## Sr3SeTe2 [P-6m2], on the lattice of Ca3SeTe2
DFT (r2SCAN) results
average electron effective mass: 0.45 m_0